Simulation summary

Formula  System  Functional  Remark  Kinetic isotope effect on the forward rate, hydrogen over deuterium (at 125 °C)  Kinetic isotope effect on the forward rate, hydrogen over deuterium (at 400 °C)  Kinetic isotope effect on the reverse rate, hydrogen over deuterium (at 125 °C)  Kinetic isotope effect on the reverse rate, hydrogen over deuterium (at 400 °C)
regular Hf–O bond near the interface between amorphous InGaZnO4 and amorphous HfO2 on top of it  2.3 Å into the amorphous HfO2 from interface 1, total charge 0, reaction: Hf-O + H2 → Hf-H + H-O  r²SCAN + harmonic transition-state theory  one path at one site in one model; only H's modes are counted; no tunnelling; not checked against measurements  2.7  2.1  3.0  2.1